{"formula": "Cu₃PS₄", "sg": "Pmn2₁", "case": "neutral H at an interstitial site, 32-atom cell", "xc": "r²SCAN", "remark": "doubtful: the moment doesn't fit the electron count, so bands are partly filled on this k-mesh", "calculated largest energy gap near the Fermi level [eV]": 0.431, "calculated energy of the lowest unoccupied state relative to the highest occupied state [eV]": 0.000}
{"formula": "Al₃As₂Sb", "sg": "Imm2", "case": "(100) face, 6.2 Å film", "xc": "GGA-PBE", "electron affinity [eV]": 4.91}
{"formula": "MgHgI4", "sg": "P21/m", "case": "sheet, 2 layers", "xc": "PBEsol+D3(BJ)", "electron affinity [eV]": 4.40}
{"formula": "SnOS", "sg": "P2₁3", "case": "(001) face, 11.5 Å film", "xc": "HSEsol", "ionisation energy [eV]": 7.01}
{"formula": "lanthanum yttrium oxide La₃YO₆", "sg": "P3m1", "xc": "HSE06@PBE", "calculated largest energy gap near the Fermi level [eV]": 5.711, "calculated energy of the lowest unoccupied state relative to the highest occupied state [eV]": 5.711}
{"formula": "rhombohedral GeSe", "sg": "R3m", "case": "neutral vacancy on the Ge sublattice, 32-atom cell, Ge-rich", "xc": "rev-vdW-DF2", "defect formation energy [eV]": 0.99}
{"formula": "ordered Ga₀.₇₅Al₀.₂₅N", "sg": "Cm", "xc": "r²SCAN", "remark": "doubtful: it includes the strain energy of another functional's geometry", "E_f [eV per atom]": -0.89}
{"formula": "ordered In₀.₅Ga₀.₅Te", "sg": "R3̄m", "case": "(112̄0) face, 4.2 Å film", "xc": "GGA-PBEsol", "ionisation energy [eV]": 5.19}